* Fe2O3 (space group R-3c): hybrid DFT (HSE06) (remark: doubtful: the run may have ended in a false, metastable or unconverged electronic or spin state) calculated bandgap 2.1 eV [lab value: band gap 2.2 eV (hematite, direct)]
* VMgN2(11-20) surface (space group R-3m), 7.2 Å film: SCAN+rVV10 calculated bandgap 0.0 eV